DFT results

crystal & space group & functional & mean distance from the Be site to its 4 nearest neighbours [Å] \\
\hline
monoclinic BeHgS2 & No. 8 & HSE06 & 2.146 \\
monoclinic MgCd2BeSSe3 & No. 6 & HSE06 & 2.316 \\